First-principles data

* IrV₂Te₆ in C2/m, (010) surface, 5.9 Å film: r2SCAN meta-GGA γ_surf 0.82 J m⁻²
* Al2AsSb in Pmc21: HLE16 me* 0.13 m_0
* Pt3Al in P4/mbm, Bi substituting for Al, 1 in 8: r2SCAN meta-GGA lattice parameter a 5.536 angstrom, length of lattice vector c 7.878 angstrom, ⟨d⟩ from the doped site to its 10 NNs 2.843 angstrom, ΔV_atom/V_atom 2.327 %
* Cs5HF4 in I4/m: GGA-PBEsol mean atomic volume 27.0 Å³/atom
* Cu₂CoRuTi₄ in P4mm, (110) surface, 6.5 Å film: GGA-PBEsol vacuum work function 4.43 eV
* Bi₂Au₇CdPd₈ in Cm: r2SCAN meta-GGA ΔHf -0.16 eV atom⁻¹
* PbClBr in Pnma, (001) surface, 13.7 Å film: HISS calculated minimum direct band gap 4.550 eV
* Ca3Pt3NiPd2Ge6 in F222: GGA-PBEsol density of states within about 0.4 eV of the Fermi energy 0.526 states/eV per atom, arithmetic mean of the Voigt and Reuss shear moduli 26.67 GPa, VRH Young's modulus 73.60 GPa, ω_max(Γ) of the simulation cell 246.2 cm⁻¹, νH 0.380, longitudinal sound velocity vl (polycrystalline) 3.995 km s⁻¹
* V₂Se in P4/nmm: r2SCAN+D3(BJ) density of states within about 0.2 eV of the Fermi energy 0.775 states/eV per atom
* NbGeTe₄ in Cmc2₁, 2D sheet, 1 layer: HSE06+D3(BJ) density of states within about 0.2 eV of the Fermi energy 0.347 states/eV per atom
* ordered Ba₀.₇₅Sr₀.₂₅Au₂AlSn in I4mm: SOGGA11 (remark: doubtful) density of states within about 0.4 eV of the Fermi energy 0.453 states/eV per atom
* CaSr₂P₄ in Fdd2, (010) surface, 12.8 Å film: HSE06 hybrid DFT calculated minimum direct band gap 1.675 eV
* ordered Zr₂.₅Ti₀.₅Sn in Pm: BEEF-vdW density of states within about 0.4 eV of the Fermi energy 1.013 states/eV per atom, E_mix (ref. Ti₃Sn and Zr₃Sn, both Pmmn) 15.87 meV/atom
* Co₄ZrHf₂Si₄ in Immm: r2SCAN meta-GGA average nearest-neighbor distance around Zr (CN = 6) 2.717 angstrom
* ordered CdSe₀.₅S₀.₂₅Te₀.₂₅ in Cm: PET-OMAD-S+D3(BJ) (machine-learned potential) transverse wave speed cT in a polycrystalline solid 1.530 km s⁻¹, Debye temperature from elastic constants 170.0 K
* Al₂Co₃Mo in P4/mmm, (101) surface, 10.5 Å film: BLYP calculated bandgap 0.00 eV
* TiSiC2 in R3m, (11-20) surface, 6.3 Å film: r2SCAN meta-GGA (remark: doubtful: the cells may differ in a second way, such as a distortion that only some of them made, so their differences needn't come from the stated change) electron affinity 3.71 eV
* Nb2Co7 in C2/m, (001) surface, 11.7 Å film: r2SCAN meta-GGA (remark: doubtful) γ_surf 2.59 J m⁻²
* GaAlSeSTe in Cc: GGA-PBEsol ΔHf -0.64 eV atom⁻¹
* Ru₃V₂Ge₂ in R3m, (11-20) surface, 6.2 Å film: HISS ionisation energy 4.65 eV
* NiCuSrP₂ in I-4m2, substitutional Ag on the Ni site (Ag_{Ni}), 1 in 5: r2SCAN meta-GGA density of states within about 0.4 eV of the Fermi energy 0.274 states/eV per atom
* NbInO₄ in P2/c, substitutional Sr on the Nb site (Sr_{Nb}), 1 in 4: DD-r2SCANH (remark: doubtful) calculated largest eigenvalue gap in the neighborhood of the Fermi level 2.521 eV
* MnOF₂ in P2₁/c, (010) surface, 7.4 Å film: HSE06 hybrid DFT (remark: doubtful: it includes the strain energy of another functional's geometry) γ_surf 0.33 J m⁻²
* WTaSi in Pnma, substitutional Mo on the Ta site (Mo_{Ta}), 1 in 8: GGA-PBEsol substitution energy 0.72 eV